Simulation summary

## Pt3Se10SnZr in #156, biaxially strained by -0.8% in the (0001) plane
r2SCAN+D3(BJ) results
density of states within about 0.4 eV of the Fermi level: 0.116 states/eV per atom
energy relative to the unstrained cell: 1.494 meV/atom
mean in-plane stress, positive in tension: -1.325 GPa

## Ba2InTe4 in P21/m, +1% biaxial strain in the (001) plane
r2SCAN results
density of states within about 0.4 eV of the Fermi level: 0.082 states/eV per atom
energy relative to the unstrained cell: 1.134 meV/atom
mean in-plane stress, positive in tension: 0.508 GPa

## CaLaY2Te4 in P2/m
TM results
density of states within about 0.4 eV of the Fermi level: 0.514 states/eV per atom

## MnNb2S4Se2 in #156, (0001)-layered antiferromagnetic order
rVV10 results
density of states within about 0.4 eV of the Fermi level: 0.658 states/eV per atom
largest spin moment on one atom: 2.549 μB
energy relative to the ferromagnetic start: 2.70 meV per Mn atom

## C12H10AgN12 in #2
r2SCAN results
density of states within about 0.4 eV of the Fermi level: 0.080 states/eV per atom

## CrFe4Pt18V in #139, biaxially strained by -1.6% in the (001) plane
PBEsol results
remark: not the ground state
density of states within about 0.4 eV of the Fermi level: 1.095 states/eV per atom
spin polarisation near the Fermi level: -13.21 %
largest spin moment on one atom: 3.306 μB
energy relative to the unstrained cell: 8.635 meV/atom
mean in-plane stress, positive in tension: -6.140 GPa

## NbPtSe8Sn2 in #10
MS1 results
density of states within about 0.4 eV of the Fermi level: 0.293 states/eV per atom

## N2TaW in #164
WC results
density of states within about 0.4 eV of the Fermi level: 0.360 states/eV per atom

## Ag8SbSn2 in #12
r2SCAN results
density of states within about 0.4 eV of the Fermi level: 0.279 states/eV per atom

## IrLa8RuZn6 in #65, under an applied pressure of 1 GPa
r2SCAN results
density of states within about 0.4 eV of the Fermi level: 0.703 states/eV per atom

## Al4CuIr3 in #139, I4/mmm-ordered, unlike-pair fraction 42%
LDA results
density of states within about 0.4 eV of the Fermi level: 0.279 states/eV per atom

## Ag2Au3Zn in #65, -0.5% strain applied along the [100] axis
PBEsol results
density of states within about 0.4 eV of the Fermi level: 0.275 states/eV per atom
energy relative to the unstrained cell: 0.032 meV/atom
uniaxial stress, positive in tension: -0.205 GPa

## Mo3NbSSe7 in #156
r2SCAN results
density of states within about 0.4 eV of the Fermi level: 0.217 states/eV per atom

## Pd8Ga6SnGe in R3, +1% biaxial strain in the (0001) plane
PBEsol results
density of states within about 0.4 eV of the Fermi level: 0.218 states/eV per atom
energy relative to the unstrained cell: 1.952 meV/atom
mean in-plane stress, positive in tension: 2.101 GPa

## MoNbTaW in #129
LAK results
density of states within about 0.4 eV of the Fermi level: 0.745 states/eV per atom

## BiGa2MnO8 in #65
r2SCAN results
density of states within about 0.4 eV of the Fermi level: 0.205 states/eV per atom
spin polarisation near the Fermi level: 88.31 %
largest spin moment on one atom: 2.448 μB

## Al3IrTa2 in #194, under an applied pressure of 16 GPa
r2SCAN-L results
density of states within about 0.4 eV of the Fermi level: 0.489 states/eV per atom

## ZrNiGe in Pnma, +3% uniaxial strain along [100]
PBEsol results
density of states within about 0.4 eV of the Fermi level: 0.467 states/eV per atom
energy relative to the unstrained cell: 8.510 meV/atom
uniaxial stress, positive in tension: 5.951 GPa

## ordered Ta0.5Nb0.5S2 in #1
r2SCAN+D3(BJ) results
density of states within about 0.4 eV of the Fermi level: 0.596 states/eV per atom
energy relative to the Pm order: 0.197 meV/atom

## AlGaIn2Ni12 in #139, biaxially strained by -2.4% in the (001) plane
TM results
density of states within about 0.4 eV of the Fermi level: 0.807 states/eV per atom
spin polarisation near the Fermi level: -35.87 %
largest spin moment on one atom: 0.370 μB

## C2HfN5Nb6 in #44, under an applied pressure of 12 GPa
PBEsol results
density of states within about 0.4 eV of the Fermi level: 0.400 states/eV per atom

## Al9Mn3Y in #12
r2SCAN results
density of states within about 0.4 eV of the Fermi level: 0.500 states/eV per atom

## Mo2SeTe7V2 in #156
r2SCAN+rVV10 results
density of states within about 0.4 eV of the Fermi level: 0.230 states/eV per atom
spin polarisation near the Fermi level: 2.93 %
largest spin moment on one atom: 1.169 μB

## FeMn3Ni6Pt2 in #25
PBEsol results
density of states within about 0.4 eV of the Fermi level: 1.063 states/eV per atom
spin polarisation near the Fermi level: 14.49 %
largest spin moment on one atom: 3.291 μB

## Pb3Ti5 in #193, same cell size and shape as Ti5Sn3
rev-vdW-DF2 results
density of states within about 0.4 eV of the Fermi level: 1.031 states/eV per atom

## TiVSn2S8 in P2/m, -1% biaxial strain in the (001) plane
r2SCAN+D3(BJ) results
density of states within about 0.4 eV of the Fermi level: 0.275 states/eV per atom
spin polarisation near the Fermi level: 57.82 %
largest spin moment on one atom: 1.125 μB
energy relative to the unstrained cell: 1.477 meV/atom
mean in-plane stress, positive in tension: -0.990 GPa

## rhombohedral B13N2
PBEsol results
density of states within about 0.4 eV of the Fermi level: 0.178 states/eV per atom

## NbSi4Ti in #12, biaxially strained by -1.5% in the (001) plane
MGGAC results
density of states within about 0.4 eV of the Fermi level: 0.362 states/eV per atom

## GaRu2V in #123
BLYP results
density of states within about 0.4 eV of the Fermi level: 0.556 states/eV per atom

## TiZr5C6 in C2/m
r2SCAN results
density of states within about 0.4 eV of the Fermi level: 0.140 states/eV per atom

## CGe3Sn8 in #156
r2SCAN results
density of states within about 0.4 eV of the Fermi level: 0.141 states/eV per atom

## TiNb2Ru4Al in R-3m, R-3m order with 50% unlike pairs
r2SCAN+SOC results
density of states within about 0.4 eV of the Fermi level: 0.496 states/eV per atom